According to scalar-relativistic PBE0, an isolated pair of neutral Cs and Os atoms (lowest electronic state found, classical scattering by the repulsive part of the potential, by centre-of-mass energy) (remark: not checked against measurements) has a momentum-transfer cross section at 100 eV of 5.74 Å², a momentum-transfer cross section at 300 eV of 3.81 Å², a momentum-transfer cross section at 1000 eV of 2.22 Å² and a momentum-transfer cross section at 3000 eV of 1.25 Å².